DFT results

AuBe5-type LuCu5
functional: DFT-r2SCAN
density: 9.94 g/cm³
formation energy with respect to competing phases: 0 meV atom⁻¹
E_coh: 4.14 eV/atom
Fermi-level density of states: 0.55 per eV per atom

CuHf7Zr8O32 [I-42m, tetragonal]
functional: DFT-r2SCAN
density: 7.99 g/cm³
formation energy with respect to competing phases: 88 meV atom⁻¹
E_coh: 7.33 eV/atom

PtAs2 [Pa-3]
functional: DFT-r2SCAN
density: 10.56 g/cm³
formation energy with respect to competing phases: -328 meV atom⁻¹
E_coh: 4.40 eV/atom
experiment: density 10.5 g/cm³ (sperrylite, mineral, specific gravity)

MgSnAsP [I212121]
functional: DFT-r2SCAN
density: 3.94 g/cm³
formation energy with respect to competing phases: 3 meV atom⁻¹
E_coh: 3.21 eV/atom